Formula; Case; Theory; Remark; Result
Si3N4 (amorphous, with F and NH, rearranged); one impact of a neutral 15 eV Ar atom, incident along the normal, aimed at a point 0.1 Å from the highest Si atom, on a line that passes 0.69 Å from F 0.6 Å above the top and 0.10 Å from Si 0.8 Å below the top, slab at 0 K, depths below the host's highest atom, negative above it; r2SCAN molecular dynamics; "one trajectory, not a mean; a learned potential made the glass"; "gain in potential energy (at 235.3 fs) 5.14 eV; gain in potential energy (at 316.3 fs) 4.15 eV"
initially clean Mo(110) with 28.6 H atoms added per nm²; recoil ejection of MoH2 from the surface, kick along the outward normal to the group MoH2 as a whole, which has 6 Mo-Mo and 5 Mo-H bonds to the surface and whose Mo lies 1.59 Å below the highest atom, 0.84 nm² cell at 0 K, one trajectory after a recoil of 6.639 eV; r2SCAN molecular dynamics; -; gain in potential energy (at 193.99 fs) 5.28 eV
amorphous SiO2 with 4.1 Si-CH3 per nm²; one impact of a neutral 25 eV Ar atom, incident along the normal, aimed at a point 0.1 Å from the highest Si atom, on a line that passes 1.28 Å from H 1.7 Å above the top and 1.40 Å from C 0.8 Å above the top, slab at 0 K, depths below the host's highest atom, negative above it; r2SCAN molecular dynamics; "the total energy wasn't well conserved; one trajectory, not a mean; a learned potential made the glass"; gain in potential energy (at 535.2 fs) 5.44 eV
monolayer hexagonal BN (h-BN), freestanding; one impact of a neutral 5 eV Cl atom, incident along the normal, on a line that passes 0.71 Å from B at the top and 0.73 Å from N at the top, slab at 0 K, depths below the host's highest atom, negative above it; r2SCAN molecular dynamics; one trajectory, not a mean; "gain in potential energy (at 1.3 fs) -0.27 eV; gain in potential energy (at 13 fs) -0.40 eV; gain in potential energy (at 24.7 fs) -0.08 eV; gain in potential energy (at 40.2 fs) 2.70 eV; gain in potential energy (at 82.1 fs) 1.72 eV; gain in potential energy (at 124 fs) 2.13 eV"